Computed values

derived from G₀W₀@r2SCAN (with r2SCAN's spin-orbit coupling added) run on BiSI in P3m1 finished: theoretical absolute deviation of the G0W0 bandgap with spin-orbit coupling from 1.7 eV = 0.26 eV
derived from G₀W₀@r2SCAN (with r2SCAN's spin-orbit coupling added) run on KGeSiH in P-3m1 finished: theoretical absolute deviation of the G0W0 bandgap with spin-orbit coupling from 1.7 eV = 0.72 eV
derived from G₀W₀@r2SCAN (with r2SCAN's spin-orbit coupling added) run on SbSI in P3m1 finished: theoretical absolute deviation of the G0W0 bandgap with spin-orbit coupling from 1.7 eV = 0.08 eV
derived from G₀W₀@r2SCAN (with r2SCAN's spin-orbit coupling added) run on InHSe2 in Cmc21 finished: theoretical absolute deviation of the G0W0 bandgap with spin-orbit coupling from 1.7 eV = 0.54 eV
derived from G₀W₀@r2SCAN (with r2SCAN's spin-orbit coupling added) run on BaHgTeS in Cmc21 finished: theoretical absolute deviation of the G0W0 bandgap with spin-orbit coupling from 1.7 eV = 0.13 eV
derived from G₀W₀@r2SCAN (with r2SCAN's spin-orbit coupling added) run on NaSnAs in P6_3mc finished: theoretical absolute deviation of the G0W0 bandgap with spin-orbit coupling from 1.7 eV = 0.51 eV
derived from G₀W₀@r2SCAN (with r2SCAN's spin-orbit coupling added) run on RbSnAs in P6_3mc finished: theoretical absolute deviation of the G0W0 bandgap with spin-orbit coupling from 1.7 eV = 0.58 eV
derived from G₀W₀@r2SCAN (with r2SCAN's spin-orbit coupling added) run on ordered Mg0.5Cd0.5SnP2 in I-42m finished: theoretical absolute deviation of the G0W0 bandgap with spin-orbit coupling from 1.7 eV = 0.51 eV
derived from G₀W₀@r2SCAN (with r2SCAN's spin-orbit coupling added) run on MgSnP2 in I-42d finished: theoretical absolute deviation of the G0W0 bandgap with spin-orbit coupling from 1.7 eV = 0.59 eV
derived from G₀W₀@r2SCAN (with r2SCAN's spin-orbit coupling added) run on MgIn2SnP4 in Pmn2_1 finished: theoretical absolute deviation of the G0W0 bandgap with spin-orbit coupling from 1.7 eV = 0.28 eV